DFT-PBEsol predicts that In2SbN (P-4m2) (remark: doubtful: the cell and its end members may not have kept one structure) has a formation energy referenced to the F-43m phases of InSb and InN of 298.6 meV/atom.